compound, symmetry, system, method, remark, result
monoclinic Ag3Al, C2/c, -, HSEsol, -, DOS within ~0.2 eV of E_F 0.229 states/eV per atom
MnCo2Al, -, "(110) film, about 10 Å thick, with Zn for the outermost Al", r2SCAN, -, DOS within ~0.2 eV of E_F 0.687 states/eV per atom; spin polarization around the Fermi energy -23.57 %; highest spin moment of any atom 3.456 Bohr magnetons
orthorhombic TaMoO4, Cmmm, "(100) facet, 13.9 Å film", HISS, -, DOS within ~0.2 eV of E_F 0.325 states/eV per atom
tetragonal Sc2AlSi2, P4/mbm, "(100) facet, 13.1 Å film", BLYP, -, DOS within ~0.2 eV of E_F 0.492 states/eV per atom
tetragonal Ti4IrAu, P4/mmm, "(110) facet, 8.6 Å film", HSE06, -, DOS within ~0.2 eV of E_F 0.603 states/eV per atom
MgPtPdAl, F-43m, "(110) surface, 4.4 Å film", r2SCAN, -, DOS within ~0.2 eV of E_F 0.435 states/eV per atom
Ag5Al, P-3m1, "(11-20) surface, 8.7 Å film", HSE06, doubtful, DOS within ~0.2 eV of E_F 0.332 states/eV per atom
trigonal LaTiNi2Ge2, P-3m1, "(11-20) facet, 4.1 Å film", PBEsol, -, DOS within ~0.2 eV of E_F 0.991 states/eV per atom
tetragonal Sc5Co4Pd, P4/mmm, "(110) facet, 4.3 Å film", HSE06, -, DOS within ~0.2 eV of E_F 0.613 states/eV per atom
Ta5Nb4Ru, P4/mmm, "(101) surface, 9.5 Å film", HSE06, -, DOS within ~0.2 eV of E_F 0.763 states/eV per atom
ThCrS3, Pnma, "(001) surface, 5.8 Å film", rVV10+SOC, not the ground state, DOS within ~0.2 eV of E_F 0.401 states/eV per atom; highest spin moment of any atom 3.257 Bohr magnetons; largest single-atom μ_orb (magnitude) 0.035 Bohr magnetons
SrPd2Sb2, -, "(100) film, about 14 Å thick, with Pt for the outermost Pd", r2SCAN, -, DOS within ~0.2 eV of E_F 0.465 states/eV per atom
cubic TiNbVSn, F-43m, "(110) facet, 4.5 Å film", r2SCAN, doubtful, DOS within ~0.2 eV of E_F 0.876 states/eV per atom; spin polarization around the Fermi energy 1.50 %; highest spin moment of any atom 2.006 Bohr magnetons
rhombohedral Pt2CuIn4, R-3m, -, HSE06, -, DOS within ~0.2 eV of E_F 0.377 states/eV per atom
cubic TaMn2Ge, Fm-3m, "(110) facet, 10.4 Å film", r2SCAN+rVV10, -, DOS within ~0.2 eV of E_F 0.496 states/eV per atom; spin polarization around the Fermi energy -7.97 %; highest spin moment of any atom 3.635 Bohr magnetons
WMo2CrN4, P-6m2, "(11-20) surface, 7.0 Å film", LDA, -, DOS within ~0.2 eV of E_F 0.542 states/eV per atom
Ru2Si, -, "(010) film, about 8 Å thick, with Co for the outermost Ru", r2SCAN, -, DOS within ~0.2 eV of E_F 0.617 states/eV per atom; spin polarization around the Fermi energy -17.41 %; highest spin moment of any atom 1.770 Bohr magnetons
tetragonal CrNi4, I4/m, -, LDA, -, DOS within ~0.2 eV of E_F 1.263 states/eV per atom
trigonal Ag2RhBr6, P-31m, "sheet, 1 layer", mBEEF, -, DOS within ~0.2 eV of E_F 1.206 states/eV per atom
tetragonal Sc2SbTe, P4/mmm, -, BEEF-vdW, -, DOS within ~0.2 eV of E_F 0.541 states/eV per atom; ⟨v_F⟩ 4.951 10⁵ m/s
Ta4NbC5, -, "(001) film, about 9 Å thick, with Hf for the outermost Ta", BEEF-vdW, -, DOS within ~0.2 eV of E_F 0.192 states/eV per atom
monoclinic Au6Ag5Sn, C2/m, "(010) facet, 13.1 Å film", HSE06, -, DOS within ~0.2 eV of E_F 0.229 states/eV per atom
BaZn2AsSb, P4/nmm, -, LDA, -, DOS within ~0.2 eV of E_F 0.262 states/eV per atom; G_VRH 27.43 GPa; Young's modulus (Voigt–Reuss–Hill average) 71.64 GPa; single-crystal elastic constant C11 95.04 GPa; single-crystal elastic constant C12 62.33 GPa; single-crystal elastic constant C13 33.23 GPa
LuZn2, Imma, -, r2SCAN, -, DOS within ~0.2 eV of E_F 0.453 states/eV per atom
orthorhombic V3W, Cmcm, "(001) facet, 6.4 Å film", r2SCAN, -, DOS within ~0.2 eV of E_F 1.428 states/eV per atom
tetragonal HfZrAg, P4/nmm, "(100) facet, 7.7 Å film", LDA, -, DOS within ~0.2 eV of E_F 0.925 states/eV per atom
monoclinic RhPt2Cu8, C2/m, "(100) facet, 12.7 Å film", r2SCAN+rVV10, -, DOS within ~0.2 eV of E_F 0.471 states/eV per atom
trigonal PtCoGe, P3m1, -, PBEsol, -, DOS within ~0.2 eV of E_F 0.724 states/eV per atom; spin polarization around the Fermi energy -14.07 %; G_VRH 40.45 GPa; Young's modulus (Voigt–Reuss–Hill average) 112.2 GPa; single-crystal elastic constant C11 303.3 GPa; single-crystal elastic constant C12 211.8 GPa
monoclinic WSeTe, C2/m, "sheet, 4 layers", r2SCAN+rVV10, -, DOS within ~0.2 eV of E_F 0.232 states/eV per atom
monoclinic BaSr3Cu2, C2/m, "(110) facet, 8.3 Å film", HSE06, -, DOS within ~0.2 eV of E_F 0.764 states/eV per atom
tetragonal RhAu2Zn3, P4/mmm, "(110) facet, 6.4 Å film", r2SCAN, doubtful, DOS within ~0.2 eV of E_F 0.286 states/eV per atom
trigonal Sr2NiCu3Si2, P3m1, -, WC, -, DOS within ~0.2 eV of E_F 0.387 states/eV per atom